Calculated properties

formula & case & theory & remark & result \\
\hline
CH$_{2}$CCH adsorbed on the Al(CH$_{3}$)-precovered (5.9 nm⁻²), Al/Rh-terminated RhAl(110) surface & 1.01 nm² surface supercell & r2SCAN+rVV10//rev-vdW-DF2 & the same calculation in rev-vdW-DF2 missed its lab check on clean surfaces; an adsorbed state may be short-lived & energy of formation from CH$_{4}$(g) and H$_{2}$(g) 5.49 eV; ΔΔE_ads vs. clean surface (positive = weaker binding) 1.95 eV \\
CHCHCCHC adsorbed on Mo/Si-terminated tetragonal MoSi2(110) & - & r2SCAN+rVV10//rev-vdW-DF2 & the same calculation in rev-vdW-DF2 missed its lab check & energy of formation from CH$_{4}$(g) and H$_{2}$(g) 6.03 eV \\
SiH$_{3}$SiHSiH$_{3}$ adsorbed on the CH$_{2}$CHCH$_{2}$-precovered (1.7 nm⁻²), Ni/Si-terminated NiSi(111) surface & 1.16 nm² surface supercell & rev-vdW-DF2 & this method missed its lab check on clean surfaces & energy of formation from SiH$_{4}$(g) and H$_{2}$(g) -1.18 eV; ΔΔE_ads vs. clean surface (positive = weaker binding) -0.01 eV \\
HfH(cyclo[CCHCHCHCH])Cl adsorbed on Hf/N-terminated HfN(100) & - & r2SCAN+rVV10//rev-vdW-DF2 & the same calculation in rev-vdW-DF2 missed its lab check & formation energy relative to Hf(s), CH$_{4}$(g), HCl(g) and H$_{2}$(g) 1.07 eV \\